Simulation summary

1. amorphous InGaZnO$_4$ containing an F_i defect, charge -1, as a fluoride ion, with F bonded to Zn at 1.98 Å, In at 2.23 Å, Zn at 2.36 Å, Zn at 2.39 Å: r²SCAN (remark: a learned potential made the glass) highest harmonic wavenumber of the defect's atoms, with the host held 375 cm-1